Simulation summary

[DFT-HSE06] Hg6SSe5 in Cm, neutral Se interstitial, 24-atom cell: theoretical largest energy gap near the Fermi level = 0.392 eV, theoretical electronic gap between occupied and empty levels = 0.392 eV
[r2SCAN+D3(BJ)] Ga4PAsSb2 in Pmm2, neutral Sb vacancy defect, 32-atom host supercell, chemical potentials taken from the elemental phases: formation energy E_f = 2.5 eV
[PET-OMat-S (machine-learned potential)] Nb2HfC3 in P-3m1, W dopant on a Nb site, 1 out of 8: substitution energy E_sub = 1.3 eV
[DFT-r2SCAN] Ni2SeS3, P substituting for Se in a sheet, 1 in 6: cell length a = 6.666 Å, height difference Δz between the highest and lowest atoms = 2.842 Å, mean distance between the dopant and its 3 nearest neighbours = 2.236 Å, relative change in area per atom = -1.196 %